First-principles data

## orthorhombic KAu2Sn (101) surface (Pnma, orthorhombic)
r²SCAN results
γ_surf: 0.3 J/m²

## cubic BaTaO3 (Pm-3m, cubic)
r2SCAN+rVV10 results
enthalpy of formation: -3.2 eV/atom

## monoclinic NiPtGe2 (001) surface (P21/m, monoclinic), ISPIN = 1
r²SCAN results
work function φ: 4.6 eV

## monoclinic TlCr3O8 (C2/m, monoclinic)
HSE results
maximum atomic magnetic moment μ_max: 2.37 μB
magnetic polarization J: 0.00 T
energy advantage of parallel spin alignment over the best alternative arrangement: -7 meV per magnetic atom

## hexagonal MgNi3Rh3P4 (20-21) surface (P-6m2, hexagonal), ISPIN = 1
GGA-PBEsol results
γ_surf: 1.4 J/m²

## VB (Pnma)
r²SCAN results
enthalpy of formation: -0.9 eV/atom
experiment: VB (Cmcm): formation enthalpy -138.49 kJ/mol, or -0.71768 eV/atom (298 K)

## tetragonal CuZn2GaSe4 (I-4, tetragonal)
HSE results
average volume per atom: 23 Å³ per atom

## tetragonal indium orthovanadate (I-4, tetragonal)
r2SCAN+rVV10 results
enthalpy of formation: -2.1 eV/atom

## monoclinic LaMg11Zn (C2/m, monoclinic)
r²SCAN results
average volume per atom: 23 Å³ per atom

## tetragonal Zr4NiZn (I422, tetragonal)
r²SCAN results
enthalpy of formation: -0.2 eV/atom

## hexagonal Ni7B3 (P63mc, hexagonal)
r²SCAN results
enthalpy of formation: -0.3 eV/atom

## BiSe2 (C2/m), (20-3) surface
r2SCAN+rVV10 results
remark: may be polar
γ_surf: 0.5 J/m²